First-principles data

| Compound | Space group | Case | Method | Electron affinity [eV] |
|---|---|---|---|---|
| BaCuPS₄(100) slab | No. 82 | 6.8 Å thick | r2SCAN | 2.67 |